Computed values

Crystal, Symmetry, Method, Optical reflectivity R at 450 nm [%], Optical reflectivity R at 550 nm [%], Optical reflectivity R at 633 nm [%], Optical reflectivity R at 650 nm [%]
Sr2Au3Al4Sb, P-4m2, r2SCAN, 50, 51, 51, 53
Ba3AuIn, Fmmm, r2SCAN, 43, 52, 51, 51
Cr6MnFe, P4/mmm, r2SCAN, 53, 53, 52, 53
La6N3SeS2, C2/m, r2SCAN, 21, 10, 6, 9
CaRhPdAl5, Imm2, r2SCAN, 53, 56, 61, 61
La3Ge3Cl2, C2/m, r2SCAN+rVV10, 39, 38, 36, 35
Zr2NbBi, P4/mmm, r2SCAN, 53, 53, 53, 53
Nb11W, Immm, r2SCAN, 57, 55, 57, 58
Co4Ga3Ge, P4/mmm, r2SCAN, 43, 46, 47, 47
Ta2NbIn, P4/mmm, r2SCAN, 54, 51, 54, 55
Mg6IrZn12, R-3, r2SCAN, 70, 72, 74, 75
Hf4MnZn3, P4/mmm, r2SCAN, 52, 53, 55, 55
MoCu5, P4/mmm, r2SCAN, 55, 61, 70, 71
CaMg3Zn4, Pmma, r2SCAN, 78, 81, 81, 81
SrMg6In2, P4/mmm, r2SCAN, 74, 75, 75, 75
In6Sn, R-3, r2SCAN, 87, 86, 85, 85